At the HSE06 level, Cu on Al's site in α-Al2O3 [R-3c] (neutral, 2 unpaired electrons) shows a Cu–O distance to the 3 nearest O neighbors of 1.92 Å, a harmonic copper–oxygen stretch constant for the 3 closest oxygen atoms of 7.5 eV/Å², a d(Cu–O) for the 4th–6th nearest O atoms of 2.00 Å and a Cu–O stretching force constant for the 4th to 6th nearest O atoms of 4.1 eV/Å².